Calculated properties

a-InGaZnO4 at a low density of 5.53 g/cm³, O atom (neighbours Ga at 1.83 Å (which has 5 O), In at 2.11 Å (6 O), In at 2.13 Å (5 O)), quenched structure 2, no defects, broadening of 1 eV, energy axis shifted so the ZnO peak matches experiment; r²SCAN with half a core hole (remark: such values missed their lab check; a learned potential made the glass); onset of the O K-edge absorption (where the cross-section reaches 0.25 Mb) 531.66 eV; centroid of the O K-edge absorption (over 528 to 548 eV) 538.79 eV; peak energy of the O K-edge absorption (1st of 3 peaks) 534.0 eV; peak energy of the O K-edge absorption (2nd of 3 peaks) 536.9 eV; peak energy of the O K-edge absorption (3rd of 3 peaks) 539.9 eV